* SiO2 (amorphous, surface OH: 4.1 nm⁻²), band of the O-H stretch of hydrogen-bonded OH bonded to Si (the higher in wavenumber of 2 such; one mode per cell) at the reacting site after the step O-H* + Si(nPr)(OMe)3 → O-Si(OMe)3* + C3H8, A_cell = 1.5 nm²: DFT-PBEsol (remark: not checked against measurements; one small patch, and a learned potential made the glass; the product may have lower forms) integrated IR absorption intensity per cell, polarised along the surface normal 1.2 km/mol